DFT results

r²SCAN run on Ga₂YB₂N₅ (space group R3m, #160) finished: reflectance at 589 nm = 21.37 %, refractive index at 589 nm = 2.713, extinction coefficient at 589 nm = 0.122, refractive index at 193 nm = 2.303, extinction coefficient at 193 nm = 1.108